Computed values

| compound | system | theory | remark | result |
|---|---|---|---|---|
| rutile cell of 8 TiO₂ formula units with substitution of 1 Al for Ti and 1 Cl for O | lowest in energy of the arrangements tried, relaxed to σij = 0, Cm space group, indexed on the ideal rutile cell with a ≤ b | PBEsol on r2SCAN+rVV10 geometries | not checked against measurements | mean Born effective charge of O along a -2.69 e; mean Born effective charge of O along b -2.69 e; mean Born effective charge of O along c -3.32 e; mean Born effective charge of Cl along a -1.25 e; mean Born effective charge of Cl along b -1.25 e; mean Born effective charge of Cl along c -1.32 e |
| rutile-structured TiO₂ with 2 erbium substituted for titanium and 1 missing oxygen atom per 12 formula units | lowest-energy config. found, stress = 0, SG Pm, ideal rutile axes a ≤ b | PBEsol on r2SCAN+rVV10 geometries | not checked against measurements; the rutile cell can't hold a distortion that may lower it; its symmetry isn't settled | mean Born effective charge of O along a -2.71 e; mean Born effective charge of O along b -2.71 e; mean Born effective charge of O along c -3.14 e |
| perovskite PbHfO3 | stress-free, space group R3c, pseudocubic axes a ≤ b ≤ c | PBEsol on r2SCAN+rVV10 geometries | not checked against measurements | mean Born effective charge of O along a -3.06 e; mean Born effective charge of O along b -3.06 e; mean Born effective charge of O along c -3.06 e |
| rutile-structured TiO₂ with 2 lanthanum substituted for titanium and 2 interstitially incorporated hydrogen per 8 formula units | lowest-energy configuration found, zero stress, space group P1̄, axes of the ideal rutile cell with a ≤ b | PBEsol on r2SCAN+rVV10 geometries | not checked against measurements; the rutile cell is probably only metastable; the rutile cell is partly reconstructed | mean Born effective charge of O along a -2.52 e; mean Born effective charge of O along b -2.61 e; mean Born effective charge of O along c -2.94 e; mean Born effective charge of H along a 0.83 e; mean Born effective charge of H along b 0.46 e; mean Born effective charge of H along c 0.34 e |
| rutile (100) TiO₂/GeO₂ SL | layer thicknesses of 7 and 1 cation planes, stress-free P2/m structure, axes labeled as in ideal rutile | PBEsol on r2SCAN+rVV10 geometries | not checked against measurements | mean Born effective charge of O along a -2.93 e; mean Born effective charge of O along b -2.95 e; mean Born effective charge of O along c -3.63 e |
| perovskite CaTiO₃ with 6 Ca replaced by Y and 6 Ti by Al in a supercell of 8 formula units | single SQS, zero stress, space group Pm, pseudocubic axes a ≤ b ≤ c | PBEsol on r2SCAN+rVV10 geometries | not checked against measurements | mean Born effective charge of O along a -2.41 e; mean Born effective charge of O along b -2.44 e; mean Born effective charge of O along c -2.39 e |
| perovskite CaTiO₃ with 4 Ca replaced by La and 4 Ti by Al in a supercell of 8 formula units | space group P1, single quasi-random configuration, relaxed stress-free cell, referred to pseudocubic axes a ≤ b ≤ c | PBEsol on r2SCAN+rVV10 geometries | not checked against measurements | mean Born effective charge of O along a -2.68 e; mean Born effective charge of O along b -2.69 e; mean Born effective charge of O along c -2.72 e |
| rutile (110) TiO₂/SnO₂ SL | alternating 1 and 3 cation layers, stress-free, space group Pm, axes of the ideal rutile cell with a ≤ b | PBEsol on r2SCAN+rVV10 geometries | not checked against measurements | mean Born effective charge of O along a -2.21 e; mean Born effective charge of O along b -2.21 e; mean Born effective charge of O along c -2.53 e |
| 8-formula-unit anatase TiO₂ supercell with 2 Hf substituted for Ti | one SQS realization, zero-stress geometry, s.g. C2/m, axes in the parent anatase setting with a ≤ b | PBEsol on r2SCAN+rVV10 geometries | not checked against measurements; functionals give different space groups | mean Born effective charge of O along a -3.12 e; mean Born effective charge of O along b -3.08 e; mean Born effective charge of O along c -2.72 e |
| CaTiO₃ (perovskite) | P21/m phase in a (001) film epitaxially constrained to the LaNiO₃ lattice, pseudocubic setting with a ≤ b | PBEsol on r2SCAN+rVV10 geometries | not checked against measurements | mean Born effective charge of O along a -3.14 e; mean Born effective charge of O along b -3.14 e; mean Born effective charge of O along c -3.14 e |
| Ruddlesden–Popper (RP) compound Sr₂ZrO₄ | (001) film, in-plane strain εxx = εyy = -2%, space group Pbca, ideal RP cell frame with a ≤ b | PBEsol on r2SCAN+rVV10 geometries | not checked against measurements | mean Born effective charge of O along a -2.64 e; mean Born effective charge of O along b -2.64 e; mean Born effective charge of O along c -2.58 e |
| rutile-structured TiO₂ with 1 erbium substituted for titanium and 1 interstitially incorporated hydrogen per 8 formula units | most stable configuration found, cell and ions fully relaxed, P1 symmetry, ideal rutile axes (a ≤ b) | PBEsol on r2SCAN+rVV10 geometries | not checked against measurements | mean Born effective charge of O along a -2.79 e; mean Born effective charge of O along b -2.83 e; mean Born effective charge of O along c -3.28 e; mean Born effective charge of H along a 0.85 e; mean Born effective charge of H along b 0.46 e; mean Born effective charge of H along c 0.36 e |
| rock-salt MgO with 4 Be for Mg in 16 formula units | one quasi-random cell, (001) film at +2% biaxial strain, space group P1, pseudocubic axes a ≤ b | PBEsol on r2SCAN+rVV10 geometries | not checked against measurements | mean Born effective charge of O along a -1.95 e; mean Born effective charge of O along b -1.95 e; mean Born effective charge of O along c -1.94 e |
| SrTiO₃ perovskite containing 1 strontium vacancy and 1 oxygen vacancy per 4 formula units | stress-free P1 cell, most stable ordering found, pseudocubic frame with a ≤ b ≤ c | PBEsol on r2SCAN+rVV10 geometries | not checked against measurements | mean Born effective charge of O along a -2.93 e; mean Born effective charge of O along b -2.63 e; mean Born effective charge of O along c -2.77 e |
| B1 MgO with 1 substitutional Be on the Mg sublattice per 16-formula-unit supercell | epitaxial (001) film, in-plane biaxial strain of -1%, monoclinic Cm, pseudocubic a ≤ b | PBEsol on r2SCAN+rVV10 geometries | not checked against measurements | mean Born effective charge of O along a -1.96 e; mean Born effective charge of O along b -1.96 e; mean Born effective charge of O along c -1.97 e |
| B1 MgO with 2 substitutional Ba on the Mg sublattice per 16-formula-unit supercell | one quasi-random cell, stress-free, space group Fmm2, pseudocubic axes a ≤ b ≤ c | PBEsol on r2SCAN+rVV10 geometries | not checked against measurements; the rock-salt cell is partly reconstructed | mean Born effective charge of O along a -2.10 e; mean Born effective charge of O along b -2.08 e; mean Born effective charge of O along c -2.08 e |
| anatase TiO2 with 2 In for Ti and 1 O vacancy in 12 formula units | lowest arrangement found, stress-free, space group P1, the ideal anatase cell's axes a ≤ b | PBEsol on r2SCAN+rVV10 geometries | not checked against measurements | mean Born effective charge of O along a -2.97 e; mean Born effective charge of O along b -2.64 e; mean Born effective charge of O along c -2.66 e |
| rutile cell of 8 TiO₂ formula units with substitution of 2 Sc for Ti and 2 Cl for O | lowest arrangement found, stress-free, space group Imma, the ideal rutile cell's axes a ≤ b | PBEsol on r2SCAN+rVV10 geometries | not checked against measurements | mean Born effective charge of O along a -2.83 e; mean Born effective charge of O along b -2.83 e; mean Born effective charge of O along c -3.36 e; mean Born effective charge of Cl along a -1.31 e; mean Born effective charge of Cl along b -1.31 e; mean Born effective charge of Cl along c -1.56 e |
| anatase TiO₂/SnO₂ (100) superlattice | 1 and 1 cation planes in turn, stress-free, space group Pmma, the ideal anatase cell's axes | PBEsol on r2SCAN+rVV10 geometries | not checked against measurements | mean Born effective charge of O along a -2.65 e; mean Born effective charge of O along b -2.56 e; mean Born effective charge of O along c -2.43 e |
| Ruddlesden–Popper (RP) compound Ba₃Hf₂O₇ | (001) epilayer, biaxial strain +2%, SG I4/mmm, ideal R-P axes, a ≤ b | PBEsol on r2SCAN+rVV10 geometries | not checked against measurements; functionals give different space groups | mean Born effective charge of O along a -2.73 e; mean Born effective charge of O along b -2.73 e; mean Born effective charge of O along c -2.84 e |
| rutile (001) TiO₂/SiO₂ SL | sublayers of 2 and 1 cation planes, stress-free P21/c structure, axes as in undistorted rutile, ordered a ≤ b | PBEsol on r2SCAN+rVV10 geometries | not checked against measurements | mean Born effective charge of O along a -2.68 e; mean Born effective charge of O along b -2.69 e; mean Born effective charge of O along c -3.13 e |
| LaScO₃ (perovskite) | (110) film, 0% epitaxial strain, P1̄ structure, pseudocubic cell with a ≤ b | PBEsol on r2SCAN+rVV10 geometries | not checked against measurements | mean Born effective charge of O along a -2.67 e; mean Born effective charge of O along b -2.79 e; mean Born effective charge of O along c -2.79 e |
| rutile-structured TiO₂ with 2 aluminum substituted for titanium and 1 missing oxygen atom per 8 formula units | most stable configuration found, (101)-oriented film at 50% of the strain needed to lattice-match IrO₂, P1 symmetry, axes of the ideal rutile cell | PBEsol on r2SCAN+rVV10 geometries | not checked against measurements | mean Born effective charge of O along a -2.56 e; mean Born effective charge of O along b -2.52 e; mean Born effective charge of O along c -3.02 e |
| rutile TiO2 with 2 Al for Ti and 1 O vacancy in 8 formula units | lowest arrangement found, (101) film at 0% biaxial strain, space group Cm, the ideal rutile cell's axes | PBEsol on r2SCAN+rVV10 geometries | not checked against measurements | mean Born effective charge of O along a -2.54 e; mean Born effective charge of O along b -2.54 e; mean Born effective charge of O along c -3.02 e |
| LaAlO₃ (perovskite) | (001) film at +3% biaxial strain, space group Imma, pseudocubic axes a ≤ b | PBEsol on r2SCAN+rVV10 geometries | not checked against measurements | mean Born effective charge of O along a -2.48 e; mean Born effective charge of O along b -2.48 e; mean Born effective charge of O along c -2.39 e |